{"formula": "one Na adatom on unpassivated Ge(100) with buckled Ge–Ge dimers in a p(2×2) arrangement", "xc": "transition-state theory on r2SCAN+rVV10", "remark": "this method missed its lab check on barriers; it lies within the top layers, so is no ordinary adatom; may depend on the cell and k-mesh", "jump rate per path in the next-easiest direction after the easiest at 25 °C [s⁻¹]": 1.5e+08, "jump rate per path in the next-easiest direction after the easiest at 100 °C [s⁻¹]": 9.4e+08, "jump rate per path in the next-easiest direction after the easiest at 250 °C [s⁻¹]": 7.6e+09, "jump rate per path in the next-easiest direction after the easiest at 400 °C [s⁻¹]": 2.4e+10}